DFT results

With r2SCAN+rVV10, we obtain for the reaction aniline → NHPh* + H* (by N-H scission, opening one of the surface's Si-O bonds) on methylated amorphous SiO2 (a model of SiOCH), with 2.8 Si-CH3 and 1.4 OH per nm² (1.45 nm² cell) (remark: one patch of a glass that a learned potential made; the slab may have a lower form) a QTAIM charge of the reacting Si atom at the transition state of 3.32 e, a QTAIM charge of the reacting O atom at the transition state of -1.56 e, a QTAIM charge of the reacting N atom at the transition state of -1.49 e and a QTAIM charge of the reacting H atom at the transition state of 0.61 e.
Calculations on the band of the N-H stretch of NH bonded to C and two Cu (one mode per cell) at the reacting site after the step aniline → NHPh* + H* (aniline dissociates at a bond to H) on pristine Cu(111) slab (0.9 nm² cell) with r2SCAN+rVV10 (remark: the product may have lower forms) yield an average length of the stretching bonds of 1.016 angstrom and a Cartesian force constant of the bonded pair projected onto the bond axis of 39.9 eV/Å².
Calculations on AlMeCl2 adsorbed on bare NiSi(010), in the setting Pnma, whose b is the shortest axis (coverage 0.89 per nm², intact) with r2SCAN+rVV10 (remark: not checked against measurements; the thin slab distorts; counts from the monomer, though the vapour can be largely dimers; the surface is metastable, as it has a lower form; at best metastable, as a reacted form is lower in r2SCAN+rVV10) yield an adsorption energy E_ads (negative = exothermic) of -2.12 eV.
With optB88-vdW//rev-vdW-DF2, we obtain for NH2NH(ads) on Ir(211) (remark: the same calculation in rev-vdW-DF2 missed its lab check) a formation energy relative to NH3(g) and H2(g) of 0.10 eV.
Calculations on a shorted Hf0.5Zr0.5O2-based FeCAP (Pca21 phase, (111) orientation) with Pd(111) electrodes (6 cation planes thick, ordered alloy, fcc Pd strained to fit the film, abrupt single-domain model, polarization counted from cubic fluorite, planes counted from the interface that the polarization points away from) with r2SCAN+rVV10 (remark: not checked against measurements) yield a mean cation Bader charge q_Bader in cation plane 1 of 2.62 e, a mean cation Bader charge q_Bader in cation plane 2 of 2.67 e, a mean cation Bader charge q_Bader in cation plane 3 of 2.67 e, a mean cation Bader charge q_Bader in cation plane 4 of 2.67 e, a mean cation Bader charge q_Bader in cation plane 5 of 2.67 e and a mean cation Bader charge q_Bader in cation plane 6 of 2.56 e.
Calculations on the second intermediate in the aqueous cleavage of the Si-N bond of SiH2(NH2)-NHSiH3 (a cluster model of hydrogen-rich nitride or polysilazane) by acid hydrolysis with H3O⁺ (3 further explicit waters, etchant at 1 mol/L, associative path; at this point: adduct) with B3LYP-D4/C-PCM yield a silicon–nitrogen separation along the bond to the leaving group of 1.755 angstrom, an interatomic distance between Si and O in the new bond of 1.800 angstrom and a ∠(new ligand–central atom–leaving group) of 90 °.
With harmonic transition-state theory on RPBE//rev-vdW-DF2, we obtain for CHCHCHCHCH* + O* -> CHCHCHCHC* + OH* on Co (0001) a log10 of the forward reaction rate per site in s⁻¹ at unit coverages and 200 °C of 2.8, a log10 of the forward reaction rate per site in s⁻¹ at unit coverages and 300 °C of 4.7, a log10 of the forward reaction rate per site in s⁻¹ at unit coverages and 400 °C of 6.0 and a log10 of the reverse rate constant in s⁻¹ at 300 °C, per site at unit coverages of 5.1.
Calculations on the (3 -1 1) surface of Al (space group Fm-3m) (unreconstructed, vicinal to (100)) with DFT (PBEsol) (remark: not checked against measurements) yield a work function Φ of 4.21 eV.
Calculations on an isolated W atom on Ru(0001) precovered with 1/4 monolayer of S with r2SCAN+rVV10 (remark: this method missed its lab check on metal adatoms; the added element's arrangement is assumed) yield an adatom adsorption energy E_ads (gas-phase atom as zero, negative if bound) of -6.569 eV.
Calculations on Bi on the Hf sublattice at the 180° domain boundary on (010) in polar orthorhombic Hf0.5Zr0.5O2 (Pca2_1, No. 29) (with the tetragonal pattern reversed and the polar layers in register, which is locally Pbca, cations ordered in planes that alternate along c, charge -1, defect at (0, 0, 0) of the non-polar parent's cell, one defect per 53 Å² of wall, wall moving with oxygen crossing the cation plane) with LDA on r2SCAN+rVV10 geometries (remark: not checked against measurements; uncorrected for its images' field, which can attract the wall) yield an activation energy for the domain wall to step through the defect (easier direction) of 0.780 eV, an energy barrier for the DW to step through the point defect, hard direction of motion of 0.851 eV, a maximum cumulative energy rise as the domain wall passes the defect, easier direction of 0.851 eV and an overall activation energy for the domain wall to cross the defect, harder direction of 0.914 eV.
With hybrid DFT (HSE06), we obtain for interstitial H near the interface of amorphous HfO2 on amorphous InGaZnO4 (1.8 Å into the amorphous HfO2 from interface 1, bonded to 1 O at charge +1, bonded to 1 In + 1 Zn at charge -1) (remark: one site in one model; one charge is only metastable; its depth differs with its charge; this method missed its lab check) an E(+1/-1) − EV, with EV of amorphous InGaZnO4 of 3.92 eV, an E_CBM(a-InGaZnO4) − ε(+1/-1) of -1.30 eV, an E(+1/-1) − EV, with EV of amorphous HfO2 of 3.61 eV and an E_CBM(a-HfO2) − ε(+1/-1) of 1.94 eV.
Calculations on oxygen vacancy, low-density amorphous InGaZnO4, 5.53 g/cc (mean over samples) with HSE06 + transition-state theory with r2SCAN prefactors (remark: a learned potential made the glass; not checked against measurements) yield a base-10 logarithm of the defect diffusivity in cm²/s at 100 °C in the +2 charge state of -20.5, a base-10 logarithm of the defect diffusivity in cm²/s at 200 °C in the +2 charge state of -16.5, a base-10 logarithm of the defect diffusivity in cm²/s at 300 °C in the +2 charge state of -13.9 and a base-10 logarithm of the defect diffusivity in cm²/s at 400 °C in the +2 charge state of -12.1.
Calculations on Cu interstitial at the (0001) I1 stacking fault in GaN (space group P6_3mc) (charge +1) with DFT (r2SCAN) yield a net atomic charge of Cu from Bader analysis, lowest-energy site in the fault of 0.45 e, a nearest-neighbour distance of Cu at the lowest-energy site in the fault of 2.006 angstrom, a Bader charge of Cu far from the fault of 0.46 e and a shortest interatomic distance to Cu at a site far from the fault of 1.991 angstrom.
Calculations on the reaction Mo(PhEt)2* → Mo(PhEt)* + PhEt* on Mo(110) precovered with 4.6 H per nm² (1.75 nm² cell, PhEt: ethylbenzene) with r2SCAN+rVV10//rev-vdW-DF2 (remark: the same calculation in rev-vdW-DF2 missed its lab check on clean surfaces' barriers; the path may rise further; only an estimate, as no saddle converged) yield a transition-state energy relative to the adsorbed reactant of 1.06 eV.
Calculations on the gas-phase ion-pair formation e⁻ + SiMe2(OiPr) → SiMe2⁻ + OiPr⁺ (rearranged) + e⁻ with r2SCAN-D4//ωB97X-D3(BJ) (remark: not checked against measurements) yield a thermodynamic threshold (T = 0 K) of 8.96 eV.
Calculations on the reaction Si-H + H2S → Si-SH + H2 of one molecule with one Si-H bond in Si44N62H26 model of a-SiN:H with 20% hydrogen content (at one 1.48 Å bond picked as typical, with the attacked Si bonded to 1 H and 3 N, and the leaving H to 1 Si) with r2SCAN on r2SCAN+rVV10 geometries (remark: barely checked against measurements; the glass is a bond-switching model; probably about 0.2 eV too low, to judge by coupled cluster on molecules) yield a barrier height ΔE‡ relative to the infinitely separated molecule and glass of 2.34 eV and an energy barrier relative to the most stable pre-reaction complex at the bond of 1.31 eV.